First-principles data

CrTa4 [#87], (100) facet, 10.8 Å slab; SCAN+rVV10 (remark: doubtful: it includes the strain energy of another functional's geometry); E_surf 3.17 J/m²
CaAuZn2 [Cmcm], (001) surface, 10.2 Å film; LDA (remark: doubtful: it includes the strain energy of another functional's geometry); E_surf 1.22 J/m²
Zn4Ru [#87], (110) facet, 13.2 Å slab; rev-vdW-DF2 (remark: doubtful: it includes the strain energy of another functional's geometry); E_surf 1.16 J/m²
SrCu2SiS4 [I-42m], (100) surface, 12.3 Å film; LDA (remark: doubtful: it includes the strain energy of another functional's geometry); E_surf 0.71 J/m²
CaCu2Ge [P63/mmc], (10-10) surface, 7.1 Å film; PET-MAD-S 1.6 (machine-learned potential); E_surf 1.32 J/m²
AlPtCaSr [#160], (11-20) facet, 10.8 Å slab; MACE-MPA-0 (machine-learned potential); E_surf 0.61 J/m²
Co6Ga5Ge [Cmmm], (010) surface, 18.1 Å film; PET-OMat-S (machine-learned potential); E_surf 1.14 J/m²
SrCo2Sb2 [I4/mmm], (101) surface, 8.0 Å film; MACE-MPA-0 (machine-learned potential); E_surf 0.76 J/m²
β-MoGe2, (100) facet, 9.9 Å slab; r²SCAN+SOC; E_surf 2.09 J/m²
La5Ag4Cu [P4/mmm], (110) surface, 10.4 Å film; r2SCAN; E_surf 0.80 J/m²
AuSn3Sb [P21/c], (001) surface, 17.8 Å film; HSE06 (remark: doubtful: it includes the strain energy of another functional's geometry); E_surf 0.29 J/m²
AuPt5V4 [#123], (110) facet, 5.7 Å slab; PBEsol; E_surf 2.63 J/m²
MgSO4 [#141], (110) facet, 11.6 Å slab; LDA (remark: doubtful: it includes the strain energy of another functional's geometry); E_surf 0.64 J/m²
RuV2Ti [#216], (110) facet, 6.4 Å slab; PET-OMAD-S (machine-learned potential); E_surf 2.60 J/m²
Ga5P2Sb3 [Imm2], (100) surface, 8.3 Å film; r2SCAN; E_surf 0.60 J/m²
MnP-type NiGe, (010) facet, 3.4 Å slab; r²SCAN+rVV10 (remark: doubtful: it includes the strain energy of another functional's geometry); E_surf 1.58 J/m²
TaTiMg [#129], (110) facet, 6.9 Å slab; r²SCAN+SOC (remark: doubtful: it includes the strain energy of another functional's geometry); E_surf 1.79 J/m²
MnCs2Cl6 [#225], (110) facet, 10.7 Å slab; PBEsol; E_surf 0.11 J/m²
Al3CuRu [#107], (110) facet, 4.4 Å slab; LDA (remark: doubtful: it includes the strain energy of another functional's geometry); E_surf 1.78 J/m²
Mo6Ta2Ti [#162], (10-10) facet, 13.3 Å slab; PET-MAD-S 1.6 (machine-learned potential); E_surf 2.92 J/m²
Bi2Mg6N [#225], (111) facet, 5.2 Å slab; MACE-MPA-0 (machine-learned potential); E_surf 0.38 J/m²
Ag2Sc2C [#166], (10-11) facet, 11.2 Å slab; HSEsol (remark: doubtful: it includes the strain energy of another functional's geometry); E_surf 1.11 J/m²
InBN2 [#122], (110) facet, 9.5 Å slab; SevenNet-0+D3(BJ) (machine-learned potential); E_surf 1.03 J/m²
Mg2GeO4 [#55], (110) facet, 8.9 Å slab; MACE-MPA-0 (machine-learned potential); E_surf 1.59 J/m²